Simulation summary

r²SCAN run on a-InGaZnO₄, Ga atom (bonded to 4 O; to 5 O without the defect; 2.24 Å from the defect) at an O vacancy holding one H (charge -1; as H on metal; the missing O was bonded to 1 In, 2 Ga and 1 Zn; nearest metals Ga at 2.0 Å, Zn at 2.0 Å, Ga at 2.2 Å, In at 2.4 Å and Zn at 3.3 Å) (remark: not checked against measurements; a learned potential made the glass; it may ionize in a larger cell; metals trap two of the electrons, and in HSE06 such forms are almost never as stable as charge +1; without the cell's charged background, about 0.2 eV higher per unit of positive charge; with the core hole its sign may differ) finished: initial-state ΔBE(Ga 1s) vs. the Ga mean in the defect-free film = 0.41 eV, initial-state contribution to the Ga 1s binding energy shift, referenced to the same atom with no defect present = 0.09 eV